formula & case & method & remark & result \\
\hline
free-standing (100) slab of polar orthorhombic (Pca21) Hf0.5Zr0.5O2 with 6 cation layers & P_s along c, interleaved Hf and Zr atomic layers, double-sided H2O adsorption, 1 per side per 26 Å² cell & HSE06 on r2SCAN+rVV10 geometries & not checked against measurements; sensitive to the arrangement of H; the k-mesh can miss a band edge & EA (bulk band edge, positive polar face) 2.22 eV; electron affinity χ of the negatively poled surface, referenced to the bulk conduction band minimum 2.43 eV \\
a free-standing (110) film of 6 cation layers cut from tetragonal (P42/nmc) HfO2 & indexed on a 3.6 × 3.6 × 5.2 Å cell, with 2 HF taken up on each face per 26 Å² cell & one-shot HSE06 on r2SCAN+rVV10 orbitals and geometries & not checked against measurements; it may have no barrier to the lower form; sensitive to the arrangement of H; only metastable; the k-mesh can miss a band edge & depth of the bulk conduction band minimum below the mean vacuum level of the two faces 1.84 eV \\
slab model of the antipolar orthorhombic Pbca ZrO2 (100) surface (free-standing, 6 cation layers) & Miller indices referred to a 10.1 × 5.3 × 5.1 Å cell, NH substituted for O, 2 per 27 Å² surface cell on each side & HSE06 on r2SCAN+rVV10 geometries & not checked against measurements; sensitive to the arrangement of H; the k-mesh can miss a band edge & depth of the bulk conduction band minimum below the mean vacuum level of the two faces 1.50 eV \\